Simulation summary

[r²SCAN with semicore states] amorphous oxide with a metal composition of In:Ga:Zn = 3:1:1, O atom (bonded to 3 In and 1 Zn at 1.89 to 2.32 Å), defect-free, quenched sample 6 (remark: such values missed their lab check; a learned potential made the glass): ¹⁷O quadrupole coupling constant (C_Q) = 1.77 MHz
[HSE06 on r²SCAN geometries] amorphous In-Zn oxide (In:Zn = 2:1), O atom (bonded to 4 In; 3.63 Å from the defect) at an O vacancy with one H 3.8 Å away (charge -1; as H on metal; the missing O was bonded to 3 In and 1 Zn; the metals nearest to the vacant site are Zn at 1.8 Å, In at 1.8 Å, In at 2.2 Å, Zn at 2.9 Å and In at 3.2 Å) (remark: such values missed their lab check; a learned potential made the glass; it may ionize in a larger cell; metals trap two of the electrons, and in HSE06 such forms are almost never as stable as charge +1): ¹⁷O quadrupole coupling constant (C_Q) = -1.27 MHz
[r2SCAN] amorphous oxide with a metal composition of In:Ga:Zn = 2:3:1, O atom (bonded to 2 In and 1 Ga; to 2 In and 2 Ga without the defect; 2.41 Å from the defect) at an O vacancy (charge 0; the missing O was bonded to 1 In and 2 Ga; nearest metals Ga at 1.6 Å, In at 1.7 Å, Ga at 2.2 Å, Zn at 2.9 Å and In at 3.1 Å) (remark: such values missed their lab check; a learned potential made the glass; the sign means little, as η is near 1): ¹⁷O quadrupole coupling constant (C_Q) = -4.77 MHz, asymmetry ηQ of the quadrupole coupling tensor = 0.95
[r2SCAN] amorphous In-Ga-Zn oxide (In:Ga:Zn = 1:3:6), O atom (bonded to 1 In and 3 Zn; 2.93 Å from the defect) at interstitial H (charge +1; as a hydroxyl; nearest metals Ga at 2.4 Å, Ga at 2.5 Å, Zn at 2.8 Å, In at 3.4 Å and Zn at 3.5 Å) (remark: such values missed their lab check; a learned potential made the glass): ¹⁷O quadrupole coupling constant (C_Q) = -1.83 MHz, asymmetry ηQ of the quadrupole coupling tensor = 0.81
[r2SCAN] amorphous In-Ga-Zn oxide (In:Ga:Zn = 2:1:3), O atom (bonded to 1 In, 1 Ga and 1 Zn; 3.99 Å from the defect) at interstitial H (charge -1; as H on metal; nearest metals Zn at 1.7 Å, In at 1.9 Å, Zn at 2.9 Å, Zn at 3.4 Å and Ga at 3.5 Å) (remark: such values missed their lab check; a learned potential made the glass; usually not the lowest form at this charge; includes a lasting rearrangement of the glass): ¹⁷O quadrupole coupling constant (C_Q) = 4.58 MHz, asymmetry ηQ of the quadrupole coupling tensor = 0.85
[HSE06 on r²SCAN geometries] amorphous InGaZnO4 of low density (5.53 g/cm³), O atom (bonded to 1 In and 2 Ga; 3.74 Å from the defect) at interstitial H (charge +1; as a hydroxyl; nearest metals Ga at 2.3 Å, Zn at 2.4 Å, Zn at 2.5 Å, Zn at 2.5 Å and Ga at 2.9 Å) (remark: such values missed their lab check; a learned potential made the glass): ¹⁷O quadrupole coupling constant (C_Q) = 5.52 MHz
[HSE06 on r²SCAN geometries] amorphous oxide of In and Ga in the atomic ratio 1:5, O atom (bonded to 3 Ga; 2.71 Å from the defect) at an O vacancy (charge 0; the missing O was bonded to 3 Ga; nearest metals Ga at 1.7 Å, Ga at 2.2 Å, Ga at 2.2 Å, Ga at 3.4 Å and Ga at 3.5 Å) (remark: such values missed their lab check; a learned potential made the glass; includes a lasting rearrangement of the glass): ¹⁷O quadrupole coupling constant (C_Q) = 5.62 MHz
[HSE06 on r²SCAN geometries] amorphous In-Ga-Zn oxide (In:Ga:Zn = 1:4:1), O atom (bonded to 1 In, 1 Ga and 2 Zn; 2.88 Å from the defect) at an O vacancy holding one H (charge +1; as H on metal; the missing O was bonded to 1 In, 1 Ga and 1 Zn; nearest metals Ga at 2.1 Å, Zn at 2.1 Å, In at 2.7 Å, Ga at 2.7 Å and Zn at 3.1 Å) (remark: such values missed their lab check; a learned potential made the glass): ¹⁷O quadrupole coupling constant (C_Q) = 1.85 MHz
[r2SCAN] amorphous oxide of Ga and Zn in the atomic ratio 2:1, O atom (bonded to 2 Ga; 3.70 Å from the defect) at an O vacancy (charge +2; the missing O was bonded to 2 Ga and 1 Zn; nearest metals Ga at 1.8 Å, Zn at 2.3 Å, Ga at 2.4 Å, Ga at 3.1 Å and Ga at 3.1 Å) (remark: such values missed their lab check; a learned potential made the glass): ¹⁷O quadrupole coupling constant (C_Q) = -5.49 MHz, asymmetry ηQ of the quadrupole coupling tensor = 0.50
[HSE06 on r²SCAN geometries] amorphous oxide of Ga and Zn in the atomic ratio 5:1, O atom (bonded to 3 Ga; 3.94 Å from the defect) at an O vacancy holding two H (charge 0; as two H on metals; the missing O was bonded to 3 Ga; nearest metals Ga at 1.7 Å, Ga at 1.9 Å, Ga at 2.0 Å, Ga at 3.2 Å and Zn at 3.2 Å) (remark: such values missed their lab check; a learned potential made the glass; includes a lasting rearrangement of the glass): ¹⁷O quadrupole coupling constant (C_Q) = 4.91 MHz
[LAK on r²SCAN geometries] amorphous oxide with a metal composition of In:Ga:Zn = 1:2:1, O atom (bonded to 2 In and 1 Ga; 2.83 Å from the defect) at an O vacancy holding one H (charge -1; as H on metal; the missing O was bonded to 1 In and 2 Ga; nearest metals Ga at 1.7 Å, Ga at 2.1 Å, Ga at 2.5 Å, In at 3.2 Å and In at 3.4 Å) (remark: such values missed their lab check; a learned potential made the glass; metals trap two of the electrons, and in HSE06 such forms are almost never as stable as charge +1; includes a lasting rearrangement of the glass): ¹⁷O quadrupole coupling constant (C_Q) = 5.24 MHz
[LAK on r²SCAN geometries] amorphous In-Ga-Zn oxide (In:Ga:Zn = 2:1:2), O atom (bonded to 2 In and 1 Ga; to 2 In, 1 Ga and 1 Zn without the defect; 2.79 Å from the defect) at an O vacancy holding one H (charge -1; as H on metal; the missing O was bonded to 3 In and 1 Ga; nearest metals Ga at 1.8 Å, In at 2.2 Å, In at 2.4 Å, In at 2.5 Å and Ga at 3.4 Å) (remark: such values missed their lab check; a learned potential made the glass; it may ionize in a larger cell; metals trap two of the electrons, and in HSE06 such forms are almost never as stable as charge +1): ¹⁷O quadrupole coupling constant (C_Q) = 3.22 MHz
[LAK on r²SCAN geometries] amorphous oxide of In and Zn in the atomic ratio 5:1, O atom (bonded to 4 In; 2.86 Å from the defect) at an O vacancy (charge +2; the missing O was bonded to 2 In and 1 Zn; nearest metals Zn at 2.3 Å, In at 2.5 Å, In at 2.9 Å, Zn at 3.2 Å and In at 3.2 Å) (remark: such values missed their lab check; a learned potential made the glass): ¹⁷O quadrupole coupling constant (C_Q) = 3.85 MHz
[r²SCAN with semicore states] amorphous Ga-Zn oxide (Ga:Zn = 1:5), O atom (bonded to 1 Ga and 3 Zn at 1.83 to 2.27 Å), defect-free, quenched sample 6 (remark: such values missed their lab check; a learned potential made the glass): ¹⁷O quadrupole coupling constant (C_Q) = -3.83 MHz
[r²SCAN with semicore states] amorphous In-Ga oxide (In:Ga = 2:1), O atom (bonded to 3 In and 1 Ga at 1.86 to 2.38 Å), defect-free, quenched sample 8 (remark: such values missed their lab check; a learned potential made the glass; the sign means little, as η is near 1): ¹⁷O quadrupole coupling constant (C_Q) = -2.24 MHz
[LAK on r²SCAN geometries] amorphous oxide of Ga and Zn in the atomic ratio 1:2, O atom (bonded to 1 Ga and 3 Zn; 3.68 Å from the defect) at interstitial H (charge -1; as H on metal; nearest metals Zn at 1.7 Å, Ga at 1.8 Å, Ga at 2.7 Å, Zn at 2.8 Å and Zn at 3.0 Å) (remark: such values missed their lab check; a learned potential made the glass; usually not the lowest form at this charge; includes a lasting rearrangement of the glass): ¹⁷O quadrupole coupling constant (C_Q) = -2.58 MHz